DFT results

the saddle point for the gas-phase ReF6 + TiCl4 → ReClF5 + TiCl3F ligand-exchange reaction (spin doublet, elementary step 2 of 2) was studied in ωB97X-D3(BJ), where its d(Re–F) for the bond broken by the reaction equals 2.16 Å, its Mayer bond index of the Re-F bond that the reaction cleaves equals 0.34, its d(Ti–Cl) for the bond broken by the reaction equals 2.55 Å, its Mayer bond index of the Ti-Cl bond that the reaction cleaves equals 0.47, its d(Re–Cl) for the bond formed by the reaction equals 2.41 Å and its Mayer bond order of the Re–Cl bond formed in the reaction equals 0.73.